Calculated properties

Calculations on trigonal In₃AlGa₂P₃As₃ (P31m) (ordered P31m structure with 33% unlike-atom pairs) with MACE-MPA-0+D3(BJ) (machine-learned potential) yield a total energy with respect to the P31m configuration with 67% unlike-atom pairs of -0.690 meV per atom.
Calculations on trigonal Ga₃Al₃As₂PSb₃ (P31c) with DFT (PBE) yield a total energy with respect to the P31m configuration with 67% unlike-atom pairs of 1.039 meV per atom.